First-principles data

one oxygen atom on free-standing monolayer hexagonal BN with a four-atom pore made by removing one N and its three neighbours by r2SCAN+rVV10 (remark: r2SCAN+rVV10 missed the one such barrier measured; bonds of the sheet break open) → ΔE from the free atom to the saddle point for through-sheet diffusion -5.13 eV, permeation transition-state energy relative to ½ O2 -2.32 eV, transition-state energy for passing through, relative to an adatom on the pristine sheet -3.58 eV
one Se atom on free-standing graphene with a divacancy whose 4 rim atoms each carry one H by RPBE-D3(0) on r2SCAN+rVV10 geometries (remark: r2SCAN+rVV10 missed the one such barrier measured; partly strain, at r2SCAN+rVV10's lattice constant) → ΔE from the free atom to the saddle point for through-sheet diffusion 1.03 eV
one Cl atom on free-standing graphene with a divacancy whose 4 rim atoms are replaced by N by r2SCAN+rVV10 (remark: r2SCAN+rVV10 missed the one such barrier measured) → ΔE from the free atom to the saddle point for through-sheet diffusion 2.26 eV, permeation transition-state energy relative to ½ Cl2 3.55 eV, transition-state energy for passing through, relative to an adatom on the pristine sheet 3.15 eV
one Br atom on free-standing graphene with a divacancy rebuilt as three pentagons and three heptagons by RPBE-D3(0) on r2SCAN+rVV10 geometries (remark: r2SCAN+rVV10 missed the one such barrier measured; bonds of the sheet break open; partly strain, at r2SCAN+rVV10's lattice constant) → ΔE from the free atom to the saddle point for through-sheet diffusion 7.55 eV, permeation transition-state energy relative to ½ Br2 8.67 eV, transition-state energy for passing through, relative to an adatom on the pristine sheet 8.35 eV
one P atom on free-standing monolayer 1H-MoS2 with two S vacancies, one in each face and as close as they can be by HSE06-D3(BJ) on r2SCAN+rVV10 geometries (remark: r2SCAN+rVV10 missed the one such barrier measured; bonds of the sheet break open; partly strain, at r2SCAN+rVV10's lattice constant) → ΔE from the free atom to the saddle point for through-sheet diffusion -3.30 eV, transition-state energy for passing through, relative to an adatom on the pristine sheet -2.42 eV
isolated Cr atom on defective free-standing ML 1T-ZrS2 (one V_S, upper S sublayer) by RPBE on r2SCAN+rVV10 geometries (remark: the same calculation in r2SCAN+rVV10 missed its lab check) → energy at the top of the pass-through barrier, relative to the atom far from the sheet -0.54 eV, energy relative to an adatom on the pristine sheet at its deepest site 0.00 eV, energy relative to an adatom on the pristine sheet at the transition state for passing through 1.93 eV
single N atom on a freestanding 1H-WS2 monolayer with one S vacancy in the top surface by HSE06-D3(BJ) on r2SCAN+rVV10 geometries (remark: r2SCAN+rVV10 missed the one such barrier measured; a lower path may be missing; partly strain, at r2SCAN+rVV10's lattice constant) → ΔE from the free atom to the saddle point for through-sheet diffusion 1.27 eV, permeation transition-state energy relative to ½ N2 6.14 eV, transition-state energy for passing through, relative to an adatom on the pristine sheet 2.10 eV
one Hf atom on a free-standing 1H-WSe2 monolayer with an Se tetravacancy, two adjacent sites vacant in both the top and bottom faces by RPBE on r2SCAN+rVV10 geometries (remark: the same calculation in r2SCAN+rVV10 missed its lab check) → energy at the top of the pass-through barrier, relative to the atom far from the sheet -3.59 eV, energy relative to an adatom on the pristine sheet at the transition state for passing through -2.60 eV